First-principles data

Formula  System  Functional  Remark  Shortest Zr–O bond [Å]  Zr-O bond length (max) [Å]  Distance from surface Zr to the bonded S atom of the adsorbate [Å]
hydroxylated monoclinic ZrO2(-111), with 4.5 bridging OH per nm²  surface Zr atom (bonded to 6 O, and to S of the adsorbate; 1.7 Å below the adsorbate-free surface's top heavy atom) beside reacted EtSH (split into C2H5S (on Zr) and H (on O)), coverage 0.75 per nm²  r2SCAN+rVV10  other products may be lower  2.08  2.31  2.61